Simulation summary

LAK on r2SCAN geometries gives an O atom (bonded to 1 In, 1 Ga and 1 Zn; to 1 In, 1 Ga and 2 Zn without the defect; 2.11 Å from the defect) at an O vacancy (charge +2; the missing O was bonded to 2 In, 1 Ga and 1 Zn; nearest metals Ga at 2.1 Å, In at 2.3 Å, Zn at 2.6 Å, In at 3.1 Å and Zn at 3.3 Å) in amorphous In-Ga-Zn-O (In:Ga:Zn = 1:2:1) (remark: such values missed their lab check; a learned potential made the glass) a quadrupole coupling C_Q of ¹⁷O of 3.84 MHz. LAK on r2SCAN geometries gives an O atom (bonded to 1 In, 1 Ga and 2 Zn; 3.49 Å from the defect) at an O vacancy (charge 0; the missing O was bonded to 4 Zn; nearest metals Zn at 1.6 Å, Zn at 1.6 Å, Zn at 1.7 Å, Zn at 2.1 Å and Ga at 3.5 Å) in amorphous In-Ga-Zn oxide (In:Ga:Zn = 5:1:6) (remark: such values missed their lab check; a learned potential made the glass) a quadrupole coupling C_Q of ¹⁷O of 1.96 MHz.